Calculated properties

- acetylacetone (enol) adsorbed on α-cristobalite SiO2(101) with 4.9 F per nm², associative (non-dissociative) adsorption at 0.61 nm⁻²: r2SCAN+rVV10 min. nonbonded d(O···Si), O in adsorbate, Si in surface 3.27 angstrom